First-principles data

When the reaction Ru(tmm)(CO)3* → Ru(CH2C(CH)CH2)(CO)3* + H* on Ru(10-15) precovered with 8.9 CO per nm² (1.69 nm² cell, tmm: trimethylenemethane) is calculated with harmonic transition-state theory on optB88-vdW//rev-vdW-DF2 (remark: the same calculation in rev-vdW-DF2 missed its lab check on clean surfaces' barriers; an adsorbed state may be short-lived; may be too fast, as any rise to the separated fragments isn't counted), the decadic logarithm of the forward rate coefficient in s⁻¹ at 200 °C is 2.0, the decadic logarithm of the forward rate coefficient in s⁻¹ at 300 °C is 4.0 and the decadic logarithm of the forward rate coefficient in s⁻¹ at 400 °C is 5.4. We ran harmonic transition-state theory on optB88-vdW//rev-vdW-DF2 on the step in which adsorbed CHC(O)O and adsorbed O react to give adsorbed CC(O)O and adsorbed OH on Rh(100) (remark: the same calculation in rev-vdW-DF2 missed its lab check on barriers) and found that its base-10 logarithm of the per-site forward rate constant in s⁻¹ at 200 °C and unit coverages is 4.4, its base-10 logarithm of the per-site forward rate constant in s⁻¹ at 300 °C and unit coverages is 5.8, its base-10 logarithm of the per-site forward rate constant in s⁻¹ at 400 °C and unit coverages is 6.8 and its base-10 logarithm of the per-site reverse rate constant in s⁻¹ at 300 °C and unit coverages is 6.3.